DFT results

Q: What does SevenNet-0 (machine-learned potential) give for Hf$_2$NSe (space group P6$_3$/mmc, hexagonal)?
A: The elastic constant C44 is 65.48 GPa, the Poisson's ratio (Hill average) is 0.323, the longitudinal speed of sound in a polycrystal is 4.684 km/s, the transverse speed of sound in a polycrystal is 2.395 km/s and the elastic Debye temperature is 320.0 K.